{"formula": "the aqueous reaction H3PO4 + [BF(OH)2(OSiH3)]⁻ → [P(O)(OH)2(OBF(OH)2)]⁻ + SiH3(OH)", "case": "undissociated molecules at 1 mol/L in pure water, no explicit solvent", "xc": "ωB97M-V/SMD//B3LYP-D4", "remark": "checked against only a few measurements", "ΔG_rxn at 25 °C [kJ mol⁻¹]": -32.7, "electronic reaction energy [kJ mol⁻¹]": -43.2}